1. the reaction N2O* → NO* + N* on Ru(0001) precovered with 1.9 chd per nm², 1.59 nm² cell, chd: 1,3-cyclohexadiene: rev-vdW-DF2 length of the breaking N-N bond at the TS 1.68 Å, ν$_{imag}$ of the transition state (magnitude, slab frozen) 329 cm⁻¹, net Bader charge of the adsorbate at the transition state -1.30 e, change in forward activation energy on including zero-point energy -0.02 eV